Sb2SSeTe (Cm, No. 8); LDA (remark: doubtful: the gap is so narrow that the bands may be crossed or inverted); theoretical E_gap 0.1 eV
barium nickel tetrafluoride(010) slab (Cmc2_1, No. 36), 7.2 Å slab; HSE06; theoretical E_gap 5.4 eV
Ba2LaO3(001) slab (Immm, No. 71), 11.5 Å slab; HSE06; theoretical E_gap 0.0 eV
BaIrNiZn(11-20) slab (R3m, No. 160), 6.4 Å slab; BEEF-vdW; theoretical E_gap 0.0 eV
Ge6SiC (R3m), (11-20) surface, 9.5 Å film; HISS; theoretical E_gap 0.5 eV
Be3ZnTe4 (P-43m, No. 215); HSE06; theoretical E_gap 2.6 eV
Lu4AlGa3C4 (Cm, No. 8); PBEsol; theoretical E_gap 0.0 eV
NdScGe (I4/mmm, No. 139); v2-sregTM; theoretical E_gap 0.0 eV
Pd4BiP (Cm); HISS; theoretical E_gap 0.0 eV
KAuTe2 (P4/mbm), (100) surface, 16.1 Å film; PBEsol; theoretical E_gap 0.8 eV
TiIn2 (Cmmm, No. 65); HSEsol+SOC; theoretical E_gap 0.0 eV
In4Al4Se3S5 (Pm, No. 6); mTASK; theoretical E_gap 2.3 eV